Calculated properties

InGaZnO4 (indium gallium zinc oxide) (space group P2/m), N substitutional on O next to a Zn-on-Ga antisite, with its cations ordered, on the O site with 2 Ga + 2 Zn neighbours at a mean 1.99 Å, net spin 2 μB at charge 0 and 1 μB at charge -1, in a metastable form at charge -1 by r2SCAN + one-dimensional multiphonon theory with HSE06 coupling (remark: one charge is never the lowest (negative U); the pair isn't bound at some charges; other routes probably dominate; depends on where the coupling is taken; such values missed their lab check badly, and real capture can be far faster) → direct multiphonon electron capture cross-section at 300 K, charge state 0 2.6e-19 cm²